First-principles data

- BaRh3As2 (space group C2/m): r2SCAN electrons per atom (filled shells, As 4p) 3.7, band centre from the Fermi level (filled shells, As 4p) -4.20 eV
- Pb2Ga(SeO3)2BrF2 (space group P2_1): r2SCAN electrons per atom (filled shells, Pb 6s) 1.9, band centre from the valence band top (filled shells, Pb 6s) -5.59 eV, electrons per atom (filled shells, Pb 6p) 0.9, band centre from the valence band top (filled shells, Pb 6p) -2.95 eV, electrons per atom (filled shells, Ga 4s) 0.5, band centre from the valence band top (filled shells, Ga 4s) -7.02 eV
- SrZn2GeSi (space group I4mm): r2SCAN electrons per atom (filled shells, Si 3p) 3.8, band centre from the Fermi level (filled shells, Si 3p) -3.46 eV
- LaScZn2Al2 (space group P-3m1): r2SCAN electrons per atom (filled shells, La 5d) 2.4, band centre from the Fermi level (filled shells, La 5d) -1.56 eV, electrons per atom (filled shells, La 4f) 0.1, band centre from the Fermi level (filled shells, La 4f) -1.39 eV, electrons per atom (filled shells, Sc 3d) 2.0, band centre from the Fermi level (filled shells, Sc 3d) -1.82 eV
- NdRh2P2 (space group P4/nmm): r2SCAN electrons per atom (filled shells, Nd 5d) 2.3, band centre from the Fermi level (filled shells, Nd 5d) -2.98 eV, electrons per atom (filled shells, Rh 4d) 8.3, band centre from the Fermi level (filled shells, Rh 4d) -3.41 eV, electrons per atom (filled shells, P 3p) 3.5, band centre from the Fermi level (filled shells, P 3p) -4.64 eV
- C6H16N2O6 (space group P2_1): r²SCAN+rVV10 electrons per atom (filled shells, N 2p) 3.8, band centre from the valence band top (filled shells, N 2p) -6.97 eV
- LaNi2Sn2 (space group P2_1/m): r2SCAN electrons per atom (filled shells, Sn 5s) 1.4, band centre from the Fermi level (filled shells, Sn 5s) -7.71 eV, electrons per atom (filled shells, Sn 5p) 2.9, band centre from the Fermi level (filled shells, Sn 5p) -2.89 eV
- Sc6ZrIn5 (space group Immm): r2SCAN electrons per atom (filled shells, Sc 3d) 1.8, band centre from the Fermi level (filled shells, Sc 3d) -1.37 eV, electrons per atom (filled shells, Zr 4d) 3.2, band centre from the Fermi level (filled shells, Zr 4d) -1.18 eV, electrons per atom (filled shells, In 5s) 1.2, band centre from the Fermi level (filled shells, In 5s) -5.89 eV
- Ni4Rh4Zn (space group I4/mmm): r2SCAN electrons per atom (filled shells, Ni 3d) 8.8, band centre from the Fermi level (filled shells, Ni 3d) -2.13 eV, electrons per atom (filled shells, Rh 4d) 8.3, band centre from the Fermi level (filled shells, Rh 4d) -3.02 eV, electrons per atom (filled shells, Zn 3d) 10, band centre from the Fermi level (filled shells, Zn 3d) -7.36 eV
- HfFeSb (space group F-43m): r2SCAN electrons per atom (filled shells, Sb 5p) 3.7, band centre from the Fermi level (filled shells, Sb 5p) -3.98 eV
- BaPt2InGa (space group P4/nmm): r2SCAN electrons per atom (filled shells, In 5p) 2.1, band centre from the Fermi level (filled shells, In 5p) -3.33 eV, electrons per atom (filled shells, Ga 4s) 1.4, band centre from the Fermi level (filled shells, Ga 4s) -6.66 eV, electrons per atom (filled shells, Ga 4p) 2.3, band centre from the Fermi level (filled shells, Ga 4p) -3.24 eV
- Nd2GeO5 (space group P2_1/c): r2SCAN electrons per atom (filled shells, O 2p) 4.9, band centre from the valence band top (filled shells, O 2p) -1.74 eV
- La2AgAu4Zn3 (space group P-4m2): r2SCAN electrons per atom (filled shells, La 5d) 2.3, band centre from the Fermi level (filled shells, La 5d) -2.54 eV, electrons per atom (filled shells, La 4f) 0.2, band centre from the Fermi level (filled shells, La 4f) -1.95 eV, electrons per atom (filled shells, Ag 4d) 9.8, band centre from the Fermi level (filled shells, Ag 4d) -4.88 eV
- K3Pu3SbSe8 (space group R-3m): r²SCAN+rVV10 electrons per atom (filled shells, K 3p) 6.0, band centre from the Fermi level (filled shells, K 3p) -14.03 eV, electrons per atom (filled shells, Pu 6d) 2.1, electrons per atom (filled shells, Pu 5f) 5.2, band centre from the Fermi level (filled shells, Pu 5f) -1.25 eV, electrons per atom (filled shells, Sb 5s) 1.9
- Y5Al2Te (space group I4/mcm): r2SCAN electrons per atom (filled shells, Te 5p) 4.4, band centre from the Fermi level (filled shells, Te 5p) -4.47 eV
- Pd5Ga2Sn (space group I4/mcm): r2SCAN electrons per atom (filled shells, Pd 4d) 9.3, band centre from the Fermi level (filled shells, Pd 4d) -3.14 eV, electrons per atom (filled shells, Ga 4s) 1.1, band centre from the Fermi level (filled shells, Ga 4s) -7.27 eV, electrons per atom (filled shells, Ga 4p) 2.1, band centre from the Fermi level (filled shells, Ga 4p) -3.88 eV